bare Ir(111), surface Ir atom (bonded to 9 Ir, and to C and Ir of the adsorbate; 0.3 Å above the adsorbate-free surface's top heavy atom) beside intact adsorbed (1,3-cyclohexadiene)(methylcyclopentadienyl)iridium, coverage 0.98 per nm²
functional: r2SCAN ΔSCF on r2SCAN+rVV10 geometries
remark: its lab check passed, but had no case like this; partly dissociated, with a bond stretched by over 18%
Ir 4f7/2 binding energy (referenced to the Fermi level, calibrated to one measured line): 60.46 eV
E_B(Ir 4f7/2) − E_B(substrate Ir 4f7/2): -0.35 eV
Ir 4f7/2 CLS in the initial-state approximation, relative to the substrate peak: -0.49 eV
final-state (screening) contribution to the Ir 4f7/2 binding energy shift from the substrate line: 0.14 eV